First-principles data

compound  system  method  remark  result
amorphous Ga-Zn oxide (Ga:Zn = 1:5)  Zn atom (bonded to 4 O at 1.96 to 2.00 Å), defect-free, quenched sample 2  HSE06 on r2SCAN geometries  such values missed their lab check; a learned potential made the glass  ⁶⁷Zn NMR quadrupolar coupling parameter C_Q -16.5 MHz
amorphous Ga-Zn mixed oxide with a molar Ga-to-Zn ratio of 1:1  Zn atom (with a share of the trapped electrons; neighbours O at 1.93, 1.97 and 2.10 Å; nearest metal Zn at 2.44 Å; 2.42 Å from the defect) at interstitial H (charge -1; as a hydroxyl; nearest metals Ga at 2.4 Å, Zn at 2.4 Å, Zn at 2.7 Å, Zn at 3.1 Å and Zn at 3.2 Å)  HSE06 on r2SCAN geometries  such values missed their lab check; a learned potential made the glass; metals trap two of the electrons, and in HSE06 such forms are almost never as stable as charge +1; includes a lasting rearrangement of the glass  ⁶⁷Zn NMR quadrupolar coupling parameter C_Q 14.6 MHz; quadrupolar asymmetry parameter η_Q 0.33
amorphous In-Zn mixed oxide with a molar In-to-Zn ratio of 1:2  Zn atom (bonded to 5 O; 2.94 Å from the defect) at an O vacancy holding two H (charge 0; as two H on metals; the missing O was bonded to 2 In and 2 Zn; nearest metals Zn at 1.9 Å, In at 2.1 Å, In at 2.2 Å, Zn at 3.0 Å and Zn at 3.3 Å)  LAK on r2SCAN geometries  such values missed their lab check; a learned potential made the glass  ⁶⁷Zn NMR quadrupolar coupling parameter C_Q -17.8 MHz
underdense amorphous InGaZnO4 of density 5.24 g/cm³  Zn atom (bonded to 4 O; 3.59 Å from the defect) at interstitial H (charge -1; as a hydroxyl; nearest metals Ga at 2.4 Å, Zn at 2.5 Å, Ga at 3.1 Å, Ga at 3.6 Å and Zn at 3.6 Å)  DFT (r2SCAN)  such values missed their lab check; a learned potential made the glass; it may ionize in a larger cell; metals trap two of the electrons, and in HSE06 such forms are almost never as stable as charge +1; includes a lasting rearrangement of the glass  ⁶⁷Zn NMR quadrupolar coupling parameter C_Q 22.0 MHz; quadrupolar asymmetry parameter η_Q 0.34
amorphous In-Ga-Zn oxide (In:Ga:Zn = 1:4:1)  Zn atom (bonded to 4 O at 1.99 to 2.03 Å), defect-free, quenched sample 2  DFT (r2SCAN)  such values missed their lab check; a learned potential made the glass  ⁶⁷Zn NMR quadrupolar coupling parameter C_Q 17.6 MHz; quadrupolar asymmetry parameter η_Q 0.56
amorphous In-Zn mixed oxide with a molar In-to-Zn ratio of 1:5  Zn atom (bonded to 4 O; 3.16 Å from the defect) at an O vacancy (charge +2; the missing O was bonded to 2 In and 2 Zn; nearest metals In at 1.8 Å, Zn at 2.2 Å, Zn at 2.5 Å, In at 2.9 Å and Zn at 3.2 Å)  LAK on r2SCAN geometries  such values missed their lab check; a learned potential made the glass  ⁶⁷Zn NMR quadrupolar coupling parameter C_Q 16.7 MHz
amorphous 2:1:2 indium-gallium-zinc oxide  Zn atom (bonded to 4 O at 1.85 to 2.05 Å), undefected host, quenched structure no. 2  DFT (r2SCAN)  such values missed their lab check; a learned potential made the glass  ⁶⁷Zn NMR quadrupolar coupling parameter C_Q -24.5 MHz; quadrupolar asymmetry parameter η_Q 0.80
amorphous In-Zn mixed oxide with a molar In-to-Zn ratio of 1:1  Zn atom (bonded to 4 O; 3.32 Å from the defect) at an O vacancy (charge 0; the missing O was bonded to 3 In; nearest metals In at 1.8 Å, In at 1.9 Å, In at 2.7 Å, Zn at 3.0 Å and Zn at 3.3 Å)  HSE06 on r2SCAN geometries  such values missed their lab check; a learned potential made the glass  ⁶⁷Zn NMR quadrupolar coupling parameter C_Q 17.4 MHz
amorphous 1:1:4 indium-gallium-zinc oxide  Zn atom (bonded to 5 O; to 4 O without the defect; 2.65 Å from the defect) at interstitial H (charge -1; as a hydroxyl; nearest metals In at 2.5 Å, Zn at 2.7 Å, Zn at 2.7 Å, Zn at 2.7 Å and Zn at 2.7 Å)  LAK on r2SCAN geometries  such values missed their lab check; a learned potential made the glass; metals trap two of the electrons, and in HSE06 such forms are almost never as stable as charge +1; includes a lasting rearrangement of the glass; the sign means little, as η is near 1  ⁶⁷Zn NMR quadrupolar coupling parameter C_Q 17.7 MHz
amorphous In-Ga-Zn oxide (In:Ga:Zn = 4:2:3)  Zn atom (neighbours O at 1.85, 1.90 and 1.95 Å; nearest metal Zn at 3.03 Å; 2.69 Å from the defect) at an O vacancy (charge +2; the missing O was bonded to 2 In, 1 Ga and 1 Zn; nearest metals Ga at 2.1 Å, In at 2.4 Å, In at 2.5 Å, Zn at 2.7 Å and In at 3.0 Å)  HSE06 on r2SCAN geometries  such values missed their lab check; a learned potential made the glass  ⁶⁷Zn NMR quadrupolar coupling parameter C_Q 55.0 MHz; quadrupolar asymmetry parameter η_Q 0.40
amorphous In-Zn mixed oxide with a molar In-to-Zn ratio of 1:3  Zn atom (bonded to 5 O; to 4 O without the defect; 2.30 Å from the defect) at interstitial H (charge -1; as a hydroxyl; nearest metals Zn at 2.3 Å, Zn at 2.5 Å, Zn at 2.6 Å, In at 2.7 Å and Zn at 3.0 Å)  LAK on r2SCAN geometries  such values missed their lab check; a learned potential made the glass; it may ionize in a larger cell; metals trap two of the electrons, and in HSE06 such forms are almost never as stable as charge +1  ⁶⁷Zn NMR quadrupolar coupling parameter C_Q 18.9 MHz
amorphous 1:3:2 indium-gallium-zinc oxide  Zn atom (bonded to 4 O; 2.49 Å from the defect) at interstitial H (charge +1; as a hydroxyl; nearest metals Zn at 2.2 Å, Zn at 2.4 Å, Ga at 2.4 Å, Zn at 2.5 Å and Zn at 2.5 Å)  HSE06 on r2SCAN geometries  such values missed their lab check; a learned potential made the glass  ⁶⁷Zn NMR quadrupolar coupling parameter C_Q 26.4 MHz